PBEsol on rescaled r2SCAN geometries predicts that an isolated [111] nanowire with a diameter of 0.57 nm, made of Nb (Im-3m) (4 atoms in one repeat length) has an electronic density of states at the Fermi energy, N(EF) of 1.42 states/(eV atom).